{"formula": "Ba2Cu2HfS5", "sg": "C2/m, No. 12", "xc": "HSE06", "mean atomic volume [A^3/atom]": 22}
{"formula": "PbAg2GeO4", "sg": "I222, No. 23", "case": "at p = 16 GPa", "xc": "DD-RSH-CAM", "calculated smallest valence-to-conduction band gap at the same k-point [eV]": 3.086}
{"formula": "Mg4LaAl3", "sg": "P4/mmm, No. 123", "xc": "MS1", "formation energy [eV per atom]": -0.1}
{"formula": "LuVN2", "sg": "P6_3/mmc, No. 194", "xc": "PBEsol", "elastic constant C44 [GPa]": 173.9, "VRH Poisson's ratio": 0.224, "v_L (polycrystal) [km s⁻¹]": 6.922, "polycrystalline transverse sound velocity [km s⁻¹]": 4.127, "θ_D from the mean sound velocity [K]": 623.4}
{"formula": "InB5P3As3", "sg": "Cm", "case": "+4.5% shear strain between [100] and [010]", "xc": "r²SCAN", "⟨d_NN⟩ [angstrom]": 2.041, "minimum distance from As to its nearest neighbors [angstrom]": 2.010, "first-shell As bond distance (max.) [angstrom]": 2.498}
{"formula": "Nb4W2Mo3", "sg": "P-3m1, No. 164", "xc": "PET-OMat-S (machine-learned potential)", "softest optical mode frequency at q = 0 (negative if unstable) [cm^-1]": 106.8}
{"formula": "BaNiF6", "sg": "R-3m", "xc": "PBEsol", "hole effective mass (harmonic mean over directions) [m_0]": 4.935}
{"formula": "Al2PoTe2", "sg": "Imm2, No. 44", "xc": "rMGGAC", "electron effective mass [m_0]": 0.39}